Calculated properties

SiH3(ads) on Ru(0001) with an initial acetylacetonate coverage of 2.5 per nm², 1.59 nm² cell, acac: acetylacetonate; r2SCAN+rVV10//rev-vdW-DF2 (remark: the same calculation in rev-vdW-DF2 missed its lab check on clean surfaces; the clean surface's cell may differ in width); adsorption energy difference from the bare surface (positive if weaker) 0.48 eV
H2 adsorbed on Mo(110) with a precoverage of 1.8 CH2CHCH2 nm⁻², 1.12 nm² cell; optB88-vdW//rev-vdW-DF2 (remark: the same calculation in rev-vdW-DF2 missed its lab check on clean surfaces; it may split as it lands); adsorption energy difference from the bare surface (positive if weaker) 0.01 eV